Computed values

## cubic Sc2O3, interstitial H (H_{i})
hybrid DFT (HSE06) results
r_min(H–O), charge state q = +1: 1.00 Å
r_min(H–Sc), charge state q = -1: 2.10 Å

## gas-phase dissociative electron attachment e⁻ + MoO2(OMe) → MoO(OMe)⁻ + O
PBE0-D3(BJ)//ωB97X-D3(BJ) results
remark: not checked against measurements
thermodynamic threshold energy at 0 K: 5.32 eV